DFT results

r2SCAN+rVV10 run on isolated Na adatom on F-covered Si(111) (F bound 1:1 to the top-layer Si atoms) (remark: may depend on the cell and k-mesh; an idealized termination) finished: nearest-neighbor F distance at the lowest-energy site = 2.24 Å, elevation above the unadsorbed surface's outermost atom at the energetically lowest site = 0.92 Å, size of the adatom's Hirshfeld spin moment at its lowest-energy binding site = 0.00 Bohr magnetons